Simulation summary

According to PBEsol, the UIrSi3 (100) surface in #107 (6.2 Å film) has a total magnetic moment per atom of 0.45 μ_B/atom.
At the HSE06 level, the (100) surface of Cu2GeSSe2 in Cmc21 (17.3 Å film) shows a mean nearest-neighbour distance of 2.301 angstrom, a film thickness measured between the outermost atomic centers of 15.67 angstrom and a smallest interatomic separation of 2.255 angstrom.
At the r2SCAN level, Hf3Ir3Co3Al2In in #44 shows a total magnetic moment per atom of 0.25 μ_B/atom.
According to r2SCAN+rVV10, a vanadium atom occupying a S lattice site in tavorite-type LiFeSO4F (1 in 4) (remark: doubtful) has a net magnetic moment of the simulation cell (spin only) of 0.074 μ_B and a largest atomic spin magnetic moment of 3.701 μ_B.